Task: estimate the DFT-r2SCAN result for hexagonal KYbS2 (space group P6_3/mmc) (remark: 4f levels left out).
Answer: Hill shear modulus 32.20 GPa, Young's modulus E in the Hill approximation 79.56 GPa, C11 101.6 GPa, C12 30.94 GPa and C13 24.85 GPa

Task: estimate the DFT-PBEsol result for trigonal ordered In0.25Ga0.75P0.75Sb0.25 (space group P3m1).
Answer: Hill shear modulus 35.90 GPa, Young's modulus E in the Hill approximation 91.36 GPa, C11 115.9 GPa, C12 48.48 GPa, C13 31.75 GPa and C33 146.3 GPa